DFT results

formula & system & functional & remark & ΔE_seg (bulk Ru substitutional reference, negative = exothermic segregation) [eV] \\
\hline
titanium at the Σ13 (31-40)[0001] symmetric tilt boundary of hexagonal close-packed Ru & X_Ru substitutional at the GB, distance to GB plane 0.6 Å, one X atom per 0.83 nm² & DFT (r2SCAN) & this method missed its lab check & -0.27 \\